Simulation summary

Calculations on the (11-20) surface plane of Fe5Pt (R-3m, #166) (3.9 Å thick) with PBEsol+DMFT (remark: not the ground state) yield a largest persistent d-electron local moment in the paramagnet of 2.796 μB and a largest instantaneous d-electron local moment of 2.939 μB. Calculations on V substituting for Mo in Ta3MoAsP3 (Amm2) (25% V) with PBEsol+DMFT yield a largest persistent d-electron local moment in the paramagnet of 0.202 μB and a largest instantaneous d-electron local moment of 1.873 μB. With PBEsol+DMFT, we obtain for a two-dimensional crystal of VTe2H (R3m, #160) (1-layer slab) a largest persistent d-electron local moment in the paramagnet of 0.000 μB and a largest instantaneous d-electron local moment of 1.809 μB. With PBEsol+DMFT, we obtain for a N_{O} center (4-fold site) in pyrochlore Mn2Sb2O7 (1 out of 28) (remark: not the ground state) a largest persistent d-electron local moment in the paramagnet of 4.897 μB and a largest instantaneous d-electron local moment of 4.907 μB. With PBEsol+DMFT, we obtain for a Co_{Mo} center (site 1 of 2) in beta′-MoO3 (1 out of 8) a largest persistent d-electron local moment in the paramagnet of 2.193 μB and a largest instantaneous d-electron local moment of 2.572 μB. Calculations on Ba3Fe2InO9 (P-3m1) with PBEsol+DMFT yield a largest persistent d-electron local moment in the paramagnet of 3.429 μB and a largest instantaneous d-electron local moment of 3.632 μB. Calculations on a neutral Vac_{Ti} center in TiAl (I41/amd, #141) (periodic cell with 36 atoms) with PBEsol+DMFT yield a largest persistent d-electron local moment in the paramagnet of 0.294 μB and a largest instantaneous d-electron local moment of 1.684 μB. Calculations on Ni3Pt5Pd6Al2 (C2, #5) with PBEsol+DMFT yield a largest persistent d-electron local moment in the paramagnet of 0.484 μB, a largest instantaneous d-electron local moment of 1.042 μB and a quasiparticle mass enhancement of 1.607. With PBEsol+DMFT, we obtain for the (110) surface plane of Mn2FeGe (F-43m, #216) (4.0 Å thick) a largest persistent d-electron local moment in the paramagnet of 3.777 μB and a largest instantaneous d-electron local moment of 3.882 μB. Calculations on a Ga_{Zn} center in ZnNi2Se4 (I41/amd, #141) (1 out of 4) with PBEsol+DMFT yield a largest persistent d-electron local moment in the paramagnet of 0.283 μB and a largest instantaneous d-electron local moment of 1.123 μB. Calculations on the (100) surface of RhPt2Zn (I4/mmm) (5.8 Å film) with PBEsol+DMFT yield a largest persistent d-electron local moment in the paramagnet of 0.216 μB, a largest instantaneous d-electron local moment of 1.251 μB and a quasiparticle mass enhancement of 1.150. Calculations on an Al_{Ir} center in Cr3Ir (Pm-3n, #223) (1 out of 8) with PBEsol+DMFT yield a largest persistent d-electron local moment in the paramagnet of 0.475 μB and a largest instantaneous d-electron local moment of 2.060 μB. With PBEsol+DMFT, we obtain for a neutral In vacancy (4-fold site) in CuIn4MnSe8 (R3m) (28-atom cell) a largest persistent d-electron local moment in the paramagnet of 3.536 μB and a largest instantaneous d-electron local moment of 3.719 μB. With PBEsol+DMFT, we obtain for L12 VPd3 a largest persistent d-electron local moment in the paramagnet of 1.742 μB, a largest instantaneous d-electron local moment of 2.448 μB and a quasiparticle mass enhancement of 2.590. Calculations on a Cd_{Fe} center in full-Heusler Co2FeSi (1 out of 8) with PBEsol+DMFT yield a largest persistent d-electron local moment in the paramagnet of 2.495 μB and a largest instantaneous d-electron local moment of 2.703 μB. With PBEsol+DMFT, we obtain for a two-dimensional crystal of orthorhombic CuGeO3 (1-layer slab) (remark: not the ground state) a largest persistent d-electron local moment in the paramagnet of 0.854 μB and a largest instantaneous d-electron local moment of 0.940 μB.